First-principles data

With r²SCAN+rVV10, we obtain for a film of LaRh2(110) on AgInTe2(110) (remark: this method failed a lab check: work of separation) a work per unit area to separate the interface into two free surfaces of 2.01 J m-2.

With r²SCAN+rVV10 with HSE06 band edges, we obtain for hexagonal BN(0001) with a CuAlS2(101) overlayer a barrier height for holes going from CuAlS2 to BN of 0.54 eV and a barrier height for electrons going from BN to CuAlS2 of -1.84 eV.